Simulation summary

- Ta4C3N (Pm-3m): DFT-r2SCAN CIE L* 91, a* (CIELAB colour) -4, colour coordinate b* 24, colour coordinate C* (CIELAB) 25
- Th3In5 (Cmcm): DFT-r2SCAN CIE L* 81, a* (CIELAB colour) -2, colour coordinate b* 1, colour coordinate C* (CIELAB) 2